Simulation summary

orthorhombic BaCaZnAs2 (space group Cmc2_1) by r²SCAN => refractive index for light polarized along the a axis 3.120, refractive index n_b (E ∥ b) 3.107, n_c 3.078